rock-salt YbTe
functional: PBE
enthalpy of formation: -1.52 eV/atom

Li4 N2 Sr1 in No. 141
functional: HSE06
enthalpy of formation: -0.43 eV/atom